Hf₃Se₂ (hafnium selenide), neutral Hf monovacancy (8-fold site) in a sheet, 20-atom simulation cell
functional: DFT-r2SCAN
remark: doubtful
work function φ: 4.28 eV

intermetallic NbWAl₆ (#12), neutral C at an interstitial site, relative to the pure elements, supercell of 24 atoms
functional: DFT-r2SCAN
energy of formation: 1.87 eV

Nb5Te4 (I4/m), I substituting for Te, 1 in 12
functional: r²SCAN-L
remark: doubtful: it includes the strain energy of another functional's geometry
energy of substitution: 0.14 eV

YRh₅SnP₂ (yttrium rhodium tin phosphide) (#123), neutral N at an interstitial site, 36-atom simulation cell
functional: DFT (LDA)
D(E) averaged from about 0.4 eV below to about 0.4 eV above EF: 0.432 states/eV per atom